AuSrAs (space group P6_3/mmc), Ge substitutional on As, 1 in 8 / GGA-PBEsol (remark: doubtful) / net spin magnetic moment per cell 0.246 μ_B / maximum local spin moment 0.021 μ_B
CsCdN3O6 (space group R3), neutral H interstitial, 33-atom cell / r²SCAN / net spin magnetic moment per cell 1 μ_B / maximum local spin moment 0.373 μ_B
zinc-blende HgSe (space group F-43m), Fe substituting for Hg, 1 in 27 / r²SCAN (remark: doubtful: the moment doesn't fit the electron count, so bands are partly filled on this k-mesh) / net spin magnetic moment per cell 4.25 μ_B / maximum local spin moment 3.530 μ_B
wurtzite-derived Mg2PN3, Sb substitutional on Mg, 1 in 16 / TM / net spin magnetic moment per cell 0.999 μ_B / maximum local spin moment 0.253 μ_B
thortveitite-type scandium disilicate, Re substitutional on Sc, 1 in 8 / TASK / net spin magnetic moment per cell 2 μ_B / maximum local spin moment 1.902 μ_B
RuTiSr3O7 (space group I4mm), neutral O-site vacancy (next to 2 Ru), 48-atom cell / HSEsol / net spin magnetic moment per cell 8 μ_B / maximum local spin moment 1.640 μ_B
triiron aluminide (space group Fm-3m), Re substitutional on Fe (next to 8 Fe), 1 in 24 / r2SCAN+rVV10 (remark: doubtful) / net spin magnetic moment per cell 56.85 μ_B
ε-indium monoselenide, Bi substitutional on Se (site 1 of 2), 1 in 16 / r2SCAN+D3(BJ) (remark: doubtful) / net spin magnetic moment per cell 0.333 μ_B / maximum local spin moment 0.033 μ_B
Au3NiKC6N6 (space group P312), neutral N antisite on the C site, 34-atom cell / GGA-PBEsol / net spin magnetic moment per cell 3 μ_B / maximum local spin moment 1.565 μ_B
InAl4PAs4 (space group R3m), Ge substituting for As (site 3 of 4), 1 in 16 / LDA (remark: doubtful: the moment doesn't fit the electron count, so bands are partly filled on this k-mesh) / net spin magnetic moment per cell 0.556 μ_B / maximum local spin moment 0.074 μ_B
PtNiLa2O6 (space group C2/m), Cr substitutional on Ni, 1 in 4 / GGA-PBEsol (remark: not the ground state) / net spin magnetic moment per cell 8 μ_B
AlHgCsF6 (space group P312), neutral interstitial H atom, 27-atom cell / LDA (remark: doubtful) / net spin magnetic moment per cell 0.000 μ_B / maximum local spin moment 0.000 μ_B
ZnAs2F12 (space group P-1), O substituting for F (site 6 of 6), 1 in 36 / r2SCAN+D3(BJ) / net spin magnetic moment per cell 1 μ_B / maximum local spin moment 0.771 μ_B
PdTl2F6 (space group Fm-3m), Sn substituting for Tl, 1 in 8 / GGA-PBEsol / net spin magnetic moment per cell 1 μ_B / maximum local spin moment 0.563 μ_B
RuMgCa2O6 (space group C2/m), neutral Mg antisite on the Ru site, 40-atom cell / HSE12 / net spin magnetic moment per cell 2 μ_B / maximum local spin moment 0.868 μ_B
kesterite-type CZTSe, W substitutional on Cu (site 1 of 2), 1 in 8 / optPBE-vdW (remark: doubtful) / net spin magnetic moment per cell 0.057 μ_B / maximum local spin moment 0.044 μ_B